Simulation summary

compound; system; theory; remark; result
NH₃ adsorbed on α-cristobalite SiO₂(101) with a mixed termination of 2.4 trimethylsiloxy and 2.4 OH nm⁻²; intact molecule, surface coverage 0.61 nm^-2; RPA+rSE@PBEsol//r2SCAN+rVV10; "not checked against measurements; one of several forms of this termination"; adsorption energy (negative if bound) -0.71 eV
CF2 adsorbed on hydroxylated monoclinic HfO2(001), with 7.6 bridging OH per nm²; coverage 0.95 per nm², intact; HSE06-D3//r2SCAN+rVV10; "not checked against measurements; at best metastable, as a reacted form is lower in r2SCAN+rVV10"; adsorption energy (negative if bound) -1.50 eV
HfCl₄ adsorption on GaN(0001) covered by NH₂ on 0.75 and NH₃ on 0.25 of the top Ga atoms; intact molecule, surface coverage 0.95 nm^-2; RPA@PBEsol//r2SCAN+rVV10; "not checked against measurements; the slab has an unscreened polarization field"; adsorption energy (negative if bound) -1.42 eV
GaCl3 adsorbed on Si(100)-(2×1), with one H on each dimer atom; coverage 0.85 per nm², intact; r2SCAN+rVV10; "not checked against measurements; counts from the monomer, though the vapour can be largely dimers; at best metastable, as a reacted form is lower in r2SCAN+rVV10"; adsorption energy (negative if bound) -0.67 eV
CF₂ adsorbed on the W(110)(2×1)-O surface with O in threefold hollows at 1/2 ML; intact molecule, surface coverage 0.88 nm^-2; rev-vdW-DF2; "not checked against measurements; at best metastable, as a reacted form is lower in r2SCAN+rVV10"; adsorption energy (negative if bound) -2.26 eV
RhF₃ adsorbed at the Si-terminated (011) face of MnP-structured RhSi, with axes b < a < c; -; RPBE//rev-vdW-DF2; the same calculation in rev-vdW-DF2 missed its lab check; "adsorption energy E_ads (negative = bound) -4.27 eV; reaction energy of formation from solid rhodium, gaseous HF and gaseous H₂ -0.04 eV"
cyclo[C(CH2CH3)(SiH3)CHCHCHCH] adsorbed on Co/Si-terminated CoSi2(110); -; rev-vdW-DF2; this method missed its lab check; "adsorption energy E_ads (negative = bound) -1.55 eV; energy of formation from CH₄(g), SiH₄(g) and H₂(g) 5.67 eV"
RuCp2 adsorbed on θ-TaN(0001), with a full layer of NH in the places of the next N; intact molecule, surface coverage 1.12 nm^-2; vdW-DF2; "not checked against measurements; an idealized termination"; adsorption energy (negative if bound) -0.52 eV
Ru(tmm)(CO)3 adsorbed on Ru/Si-terminated CsCl-type RuSi(110); tmm: trimethylenemethane; r2SCAN+rVV10//rev-vdW-DF2; the same calculation in rev-vdW-DF2 missed its lab check; "adsorption energy E_ads (negative = bound) -0.62 eV; formation energy relative to Ru(s), CH₄(g), H₂O(g) and H₂(g) 10.92 eV"
SiMe4 adsorbed on bare Rh(111); intact molecule, surface coverage 1.01 nm^-2; rev-vdW-DF2; the same calculation in r2SCAN+rVV10 missed its lab check; adsorption energy (negative if bound) -0.49 eV
WF₆ adsorption on AlN(0001) covered by NH₂ on 0.75 and NH₃ on 0.25 of the top Al atoms; intact molecule, surface coverage 1.00 nm^-2; rev-vdW-DF2//r2SCAN+rVV10; "not checked against measurements; the gap nearly closes, so it's sensitive to the cell and method; the slab has an unscreened polarization field"; adsorption energy (negative if bound) -0.27 eV
AlMe2Cl adsorbed on amorphous Al2O3 with 7.2 F per nm²; coverage 0.90 per nm², intact; ωB97M-V//r2SCAN+rVV10; "not checked against measurements; one small patch, and a learned potential made the glass; counts from the monomer, though the vapour can be largely dimers; the surface is metastable, as it has a lower form; a bond of the surface opens"; adsorption energy (negative if bound) -1.96 eV
iPrOH adsorbed on TiN(111), with a full layer of O in the places of the next N; intact molecule, surface coverage 1.08 nm^-2; rev-vdW-DF2; "not checked against measurements; an idealized termination; a bond of the surface opens"; adsorption energy (negative if bound) -0.54 eV
(benzene)(1,3-cyclohexadiene)ruthenium adsorbed on amorphous Si2N2O with 1.7 NH2, 3.4 OH and 3.4 NH per nm²; coverage 0.85 per nm², intact; r2SCAN+rVV10; "not checked against measurements; one small patch, and a learned potential made the glass; the surface is metastable, as it has a lower form"; adsorption energy (negative if bound) -0.90 eV
dicobalt hexacarbonyl tert-butylacetylene adsorbed on bare Ir(111); intact molecule, surface coverage 0.63 nm^-2; r2SCAN+rVV10; "this method missed its lab check; at best metastable, as a reacted form is lower in r2SCAN+rVV10"; adsorption energy (negative if bound) -1.42 eV
atomic Br adsorbed on bare Mo(110); coverage 0.89 per nm²; rev-vdW-DF2; the same calculation in r2SCAN+rVV10 missed its lab check; "adsorption energy (negative if bound) -4.06 eV; binding energy relative to ½ Br₂ (negative = more stable than ½ Br₂) -2.82 eV"